Simulation summary

Formula; Space group; System; Method; Remark; Result
4H-silicon carbide; P6₃mc; substitutional B on the C site, 4H polytype, charge 0, spin 1/2, on the quasi-cubic site of C, about C1 symmetry, nucleus: Si with 3 C at 1.87 to 1.90 Å and 1 B at 1.99 Å, 1.99 Å from the atom with the most spin; r2SCAN on HSE06 geometries; -; integrated spin magnetization in the atom's Voronoi volume 0.077 electrons
diamond cubic silicon; Fd3̄m; Ta in an interstitial position, charge +2, spin 3/2, about Td symmetry, nucleus: Si with 4 Si at 2.34 to 2.36 Å, 4.83 Å from the atom with the most spin, mean of 4 alike; r2SCAN on HSE06 geometries; sensitive to the k-mesh; integrated spin magnetization in the atom's Voronoi volume 0.028 electrons
β-silicon nitride; -; substitutional Sb on the N site, charge +1, spin 1/2, on the N site with 3 Si at a mean 1.74 Å, about Cs symmetry, nucleus: Si with 3 N at 1.72 to 1.77 Å and 1 Sb at 2.41 Å, 2.41 Å from the atom with the most spin, mean of 2 alike; HSE06; this charge is never the stable one; "integrated spin magnetization in the atom's Voronoi volume 0.017 electrons; atomic s spin population ρ_s (PAW sphere) -0.001 electrons; atomic p spin population ρ_p (PAW sphere) 0.001 electrons; integrated d spin density inside the atomic PAW sphere 0.003 electrons"
m-hafnium oxide; -; C–C defect pair (C_O–C_O), charge -1, spin 1/2, on the O site with 4 Hf at a mean 2.20 Å and the O site with 3 Hf at a mean 2.08 Å, about C1 symmetry, nucleus: Hf with 5 O at 2.03 to 2.46 Å and 2 C at 2.12 to 2.17 Å, 2.17 Å from the atom with the most spin; DD-PBE0 on HSE06 geometries; -; integrated spin magnetization in the atom's Voronoi volume 0.014 electrons
disilicon dinitride oxide; Cmc2₁; N–H defect pair (N_O–Hᵢ), charge +1, spin 1/2, about Cs symmetry, nucleus: Si with 1 O at 1.62 Å and 3 N at 1.72 to 1.73 Å, 3.84 Å from the atom with the most spin, mean of 2 alike; HSE06; -; integrated spin magnetization in the atom's Voronoi volume 0.000 electrons
rutile titanium dioxide; -; substitutional F on the O site, charge 0, spin 1/2, about Cs symmetry, nucleus: Ti with 6 O at 1.91 to 2.03 Å, 3.54 Å from the atom with the most spin; HSE06; -; "integrated spin magnetization in the atom's Voronoi volume 0.016 electrons; atomic s spin population ρ_s (PAW sphere) 0.001 electrons; atomic p spin population ρ_p (PAW sphere) 0.001 electrons; integrated d spin density inside the atomic PAW sphere 0.017 electrons"
c-indium oxide; -; Ti–O defect pair (Ti_In–Oᵢ), charge 0, spin 1/2, on the In site with 6 O at a mean 2.19 Å, about C1 symmetry, nucleus: In with 6 O at 2.12 to 2.27 Å, 2.64 Å from the atom with the most spin; HSE06; this charge is never the stable one; "integrated spin magnetization in the atom's Voronoi volume 0.002 electrons; atomic s spin population ρ_s (PAW sphere) -0.003 electrons; atomic p spin population ρ_p (PAW sphere) -0.001 electrons; integrated d spin density inside the atomic PAW sphere 0.002 electrons"
zinc-blende GaAs; F-43m; interstitial As, charge 0, spin 1/2, about Cs symmetry, nucleus: As with 4 Ga at 2.43 to 2.48 Å, 4.63 Å from the atom with the most spin, mean of 2 alike; DD-PBE0 on HSE06 geometries; -; integrated spin magnetization in the atom's Voronoi volume 0.036 electrons
zircon-type hafnium silicate; -; vacancy–H defect pair (V_O–Hᵢ), charge -2, spin 1/2, about C1 symmetry, nucleus: Hf with 1 H at 2.02 Å and 7 O at 2.09 to 2.33 Å, 3.13 Å from the atom with the most spin; r2SCAN on HSE06 geometries; -; integrated spin magnetization in the atom's Voronoi volume 0.179 electrons
zinc-blende Si₀.₅Ge₀.₅; -; P–vacancy defect pair (P_Ge–V_Si), an ordered alloy, charge 0, spin 1/2, about Cs symmetry, nucleus: Si with 4 Ge at 2.39 to 2.41 Å, 2.4 Å from the atom with the most spin, mean of 2 alike; DD-PBE0 on HSE06 geometries; -; integrated spin magnetization in the atom's Voronoi volume 0.044 electrons
alpha-quartz SiO2; P3221; As on Si's site, charge 0, spin 1/2, about C2 symmetry, nucleus: Si with 4 O at 1.60 to 1.62 Å, 4.55 Å from the atom with the most spin, mean of 2 alike; r2SCAN on HSE06 geometries; this charge is never the stable one; integrated spin magnetization in the atom's Voronoi volume 0.000 electrons
wurtzite aluminum nitride; P6₃mc; substitutional Ge on the N site, charge +1, spin 1, about Cs symmetry, nucleus: Al with 4 N at 1.86 to 1.93 Å, 4.71 Å from the atom with the most spin, mean of 2 alike; PBEsol on HSE06 geometries; -; integrated spin magnetization in the atom's Voronoi volume 0.010 electrons
alpha-Al2O3; R-3c; Si on Al's site next to a vacancy of O, charge -2, spin 1/2, about C1 symmetry, nucleus: O with 3 Al at 1.78 to 1.85 Å, 2.37 Å from the atom with the most spin; r2SCAN on HSE06 geometries; -; integrated spin magnetization in the atom's Voronoi volume 0.081 electrons
hexagonal gallium nitride; -; Ti in an interstitial position, charge +2, spin 1, about C3v symmetry, nucleus: Ga with 4 N at 1.90 to 2.03 Å and 1 Ti at 2.65 Å, 2.65 Å from the atom with the most spin, mean of 3 alike; HSE06; -; "integrated spin magnetization in the atom's Voronoi volume 0.011 electrons; atomic s spin population ρ_s (PAW sphere) -0.002 electrons; atomic p spin population ρ_p (PAW sphere) -0.004 electrons; integrated d spin density inside the atomic PAW sphere 0.009 electrons"